Computed values

HfTaC2 (R-3m), W substituting for Ta, 1 in 7 | GGA-PBEsol | substitution energy 1.49 eV
Ni₃ZnO₇ (R3̄, rhombohedral), substitutional nitrogen impurity at the oxygen site (NO) (next to 3 Ni), 1/28 substitution | r2SCAN+rVV10 | calculated largest gap near EF 0.696 eV | calculated electronic gap between occupied and empty levels 0.696 eV
Ni5GeAs2 (Immm), (001) surface, 5.6 Å film | HSE | calculated energy gap 0.00 eV
MgZr₅ScSn (Amm2, orthorhombic) | GGA-PBEsol | longitudinal acoustic velocity (polycrystalline average) 4.914 km/s | polycrystalline transverse sound velocity 2.642 km/s | elastic-constant Debye temperature TD 315.1 K